Computed values

Within r2SCAN molecular dynamics, a primary knock-on arsenic atom in ordered In₀.₅Ga₀.₅As (CuAu-ordered ZB, first shell 2 Ga and 2 In, 144 atoms per supercell, 0 K, recoil direction [-1 0.25 0.08], 41° off the closest bond, b = 1.6 Å from the Ga atom 1.9 Å downstream, single run, ER = 17.2 eV) is found to have a potential energy increase ΔU with respect to the ideal lattice after 677.07 fs of 10.26 eV. A primary knock-on phosphorus atom in cubic gallium(III) phosphide (GaP) (space group F4̄3m) (primary knock-on atom with 4 bonds to Ga, given 15.7 eV of kinetic energy along [1 0.08 0.09], 55° from head-on with a bonded neighbor, aimed 1.4 Å wide of the Ga atom 4.3 Å ahead, one 144-atom simulation at 0 K) was studied in PBEsol on r2SCAN geometries (remark: not checked against measurements), where its maximum potential energy along the trajectory relative to the perfect crystal equals 11.55 eV. Within RPBE on r2SCAN geometries, a recoiling Te atom in Sb2Te3 (tetradymite structure, bonded to 6 Sb, 140-atom cell at 0 K, at r2SCAN+rVV10's lattice, kicked along [0.61 -1 0.39 -0.08], 37° from pointing at a bonded neighbour, on a line that passes 1.6 Å from the Te atom 4.0 Å ahead, one trajectory after a recoil of 20.6 eV) (remark: not checked against measurements) is found to have a maximum potential energy along the trajectory relative to the perfect crystal of 14.99 eV. A primary knock-on fluorine atom in aluminium fluoride (AlF₃) (α-AlF₃ structure, PKA bonded to 2 Al, 176-atom cell, T = 0 K, PKA direction [-0.74 -0.26 1 0.58], 97° off the closest bond direction, path passing 0.1 Å from the F atom 2.9 Å downstream, one run with E_PKA = 24.8 eV) was studied in PBEsol on r2SCAN geometries (remark: not checked against measurements), where its maximum potential energy along the trajectory relative to the perfect crystal equals 15.32 eV. Within HSE06 on r2SCAN geometries, a primary knock-on nitrogen atom in disilicon dinitride oxide (Si₂N₂O) (sinoite-type, c < b < a setting, 3-coordinated by Si, 200-atom cell, T = 0 K, PKA aimed ~3° off a bond axis, towards the bonded neighbour, 3° from the closest bond direction, 167° from c, passing 0.1 Å from the Si atom 1.7 Å ahead, one run, E_PKA = 74 eV) (remark: not checked against measurements) is found to have a maximum potential energy along the trajectory relative to the perfect crystal of 51.93 eV. Within HSE06 on r2SCAN geometries, a recoiling N atom in GaN (space group P63mc) (wurtzite structure, bonded to 4 Ga, 192-atom cell at 0 K, kicked about 3° off [000-1], 3° from pointing at a bonded neighbour, on a line that passes 0.1 Å from the Ga atom 1.9 Å ahead, one trajectory after a recoil of 74 eV) (remark: not checked against measurements; the pseudopotentials are a few % off in the closest collision) is found to have a maximum potential energy along the trajectory relative to the perfect crystal of 61.55 eV. Within HSE06 on r2SCAN geometries, a primary knock-on aluminum atom in cubic aluminum antimonide (AlSb) (space group F4̄3m) (primary knock-on atom with 4 bonds to Sb, initial kinetic energy 7.57 eV, directed along [0.34 0.92 -1], 49° from head-on with a bonded neighbor, aimed 1.1 Å wide of the Al atom 4.2 Å ahead, one 144-atom simulation at 0 K) (remark: not checked against measurements) is found to have a maximum potential energy along the trajectory relative to the perfect crystal of 6.98 eV. A primary knock-on molybdenum atom in molybdenum disulphide (MoS₂) (2H, 6-fold S-coordinated PKA, 150 atoms, T = 0 K, r2SCAN+rVV10 lattice constants, PKA direction [-1 0.52 0.48 0.11] at 36° to a bond, impact parameter 0.9 Å on the Mo atom 3.0 Å ahead, one run, E_PKA = 32.6 eV) was studied in r2SCAN molecular dynamics, where its potential energy increase ΔU with respect to the ideal lattice after 69.84 fs equals 23.54 eV, its potential energy increase ΔU with respect to the ideal lattice after 102.45 fs equals 21.41 eV, its potential energy increase ΔU with respect to the ideal lattice after 152.5 fs equals 23.55 eV, its potential energy increase ΔU with respect to the ideal lattice after 226.63 fs equals 21.64 eV, its potential energy increase ΔU with respect to the ideal lattice after 340.13 fs equals 21.15 eV and its potential energy increase ΔU with respect to the ideal lattice after 510.38 fs equals 18.15 eV. A primary knock-on carbon atom in cubic silicon carbide (SiC) (space group F4̄3m) (primary knock-on atom with 4 bonds to Si, given 35.7 eV of kinetic energy along [-0.2 -1 -0.57], 29° from head-on with a bonded neighbor, aimed 0.9 Å wide of the Si atom 1.6 Å ahead, one 184-atom simulation at 0 K) was studied in DFT-r2SCAN (remark: not checked against measurements), where its maximum potential energy along the trajectory relative to the perfect crystal equals 27.48 eV. A primary knock-on nitrogen atom in boron nitride (BN) (hexagonal BN structure, atom with 3 B neighbours, 192 atoms at 0 K, lattice from r2SCAN+rVV10, recoil direction [0 -1 1 0.32] (63° from a bond), passing 1.2 Å from the B atom 2.6 Å along the path, one run with a 24.8 eV recoil) was studied in RPBE on r2SCAN geometries (remark: not checked against measurements), where its maximum potential energy along the trajectory relative to the perfect crystal equals 19.08 eV. A recoiling O atom in InGaZnO4 (layered, Ga/Zn-ordered structure, axes b < a < c, bonded to 1 Ga and 3 In, 182-atom cell at 0 K, kicked along [-0.05 1 0.05], 39° from pointing at a bonded neighbour, on a line that passes 0.5 Å from the O atom 3.3 Å ahead, one trajectory after a recoil of 15.7 eV) was studied in PBEsol on r2SCAN geometries (remark: not checked against measurements; may be off, as a trajectory didn't conserve energy well; may depend on the k-points and the cell's size), where its maximum potential energy along the trajectory relative to the perfect crystal equals 10.06 eV. A primary knock-on aluminum atom in cubic aluminum arsenide (AlAs) (space group F4̄3m) (primary knock-on atom with 4 bonds to As, given 29.7 eV of kinetic energy along [-1 0.15 0.55], 46° from head-on with a bonded neighbor, aimed 1.1 Å wide of the As atom 4.6 Å ahead, one 144-atom simulation at 0 K) was studied in r2SCAN molecular dynamics, where its potential energy increase ΔU with respect to the ideal lattice after 3.88 fs equals 1.40 eV, its potential energy increase ΔU with respect to the ideal lattice after 5.47 fs equals 2.59 eV, its potential energy increase ΔU with respect to the ideal lattice after 7.1 fs equals 3.89 eV, its potential energy increase ΔU with respect to the ideal lattice after 11.33 fs equals 5.67 eV, its potential energy increase ΔU with respect to the ideal lattice after 16.56 fs equals 6.04 eV and its potential energy increase ΔU with respect to the ideal lattice after 24.2 fs equals 14.76 eV. Within r2SCAN molecular dynamics, a recoiling S atom in WS2 (2H polytype, bonded to 3 W, 150-atom cell at 0 K, at r2SCAN+rVV10's lattice, kicked about 3° off [0001], 47° from pointing at a bonded neighbour, on a line that passes 0.2 Å from the S atom 3.1 Å ahead, one trajectory after a recoil of 35.7 eV) (remark: may be off, as a trajectory didn't conserve energy well) is found to have a potential energy increase ΔU with respect to the ideal lattice after 38.94 fs of 14.26 eV, a potential energy increase ΔU with respect to the ideal lattice after 59.87 fs of 20.04 eV, a potential energy increase ΔU with respect to the ideal lattice after 87.72 fs of 24.75 eV, a potential energy increase ΔU with respect to the ideal lattice after 132.47 fs of 22.97 eV, a potential energy increase ΔU with respect to the ideal lattice after 196.49 fs of 21.59 eV and a potential energy increase ΔU with respect to the ideal lattice after 296.44 fs of 22.65 eV. Within r2SCAN molecular dynamics, a primary knock-on oxygen atom in silicon dioxide (SiO₂) (α-quartz type, 2-fold Si coordination, 180 atoms per supercell, 0 K, a single 35.7 eV knock-on event about 3° off [101̄0], at 28° to the vector to a bonded atom, aimed 0.8 Å wide of the Si atom 1.4 Å downrange) is found to have a potential energy increase ΔU with respect to the ideal lattice after 2.71 fs of 8.87 eV, a potential energy increase ΔU with respect to the ideal lattice after 3.83 fs of 14.59 eV, a potential energy increase ΔU with respect to the ideal lattice after 5.74 fs of 10.45 eV, a potential energy increase ΔU with respect to the ideal lattice after 8.84 fs of 8.46 eV, a potential energy increase ΔU with respect to the ideal lattice after 12.82 fs of 13.71 eV and a potential energy increase ΔU with respect to the ideal lattice after 18.37 fs of 15.09 eV.